First-principles data

We ran DFT-HSE06 on In substitutional at the Sn site of freestanding single-layer SnO (remark: such sites, shapes and spins missed their lab check) and found that its net spin moment (charge +1) is 0.0 μB, its distance from the In atom to its nearest neighbour, O (charge +1) is 2.00 Å, its Bader charge of the In atom (charge +1) is 1.87 e, its net spin moment (charge 0) is 1 μB, its distance from the In atom to its nearest neighbour, O (charge 0) is 2.18 Å and its Bader charge of the In atom (charge 0) is 1.30 e.
When nitrogen on the oxygen site with added hydrogen near the interface of a-Al2O3 on a-InGaZnO4 (2.7 angstroms inside the InGaZnO4 (amorphous) from interface 2) is calculated with DFT-HSE06 (remark: one site in one model; its depth differs with its charge), the net spin moment (charge state +3) is 1 μB and the largest Hirshfeld spin of one atom, on N (charge state +3) is 0.59 μB.